YZn2 intermetallic (#191), (11-22) surface plane by DFT (r2SCAN) (remark: perhaps lowered by a distortion) → surface energy 1.17 J/m²
Sr3SnSeS3(010) surface (#31) by DFT (r2SCAN) → surface energy 0.18 J/m²